Calculated properties

With ωB97M-V//ωB97X-D3(BJ), we obtain for the gas-phase ion-pair formation e⁻ + ZrCpCl3 → ZrCl3⁺ + Cp⁻ + e⁻ (remark: not checked against measurements) a thermochemical threshold energy at 0 K of 10.33 eV. Calculations on a Ga atom (bonded to 4 O; 2.89 Å from the defect) at an O vacancy (charge +2; the missing O was bonded to 1 In and 3 Ga; nearest metals In at 2.0 Å, Ga at 2.3 Å, Ga at 2.5 Å, Ga at 2.6 Å and Ga at 2.9 Å) in amorphous In-Ga oxide (In:Ga = 1:1) with r2SCAN (remark: such values missed their lab check; a learned potential made the glass) yield a quadrupole coupling C_Q of ⁷¹Ga of 32.9 MHz and a field-gradient asymmetry η of 0.78.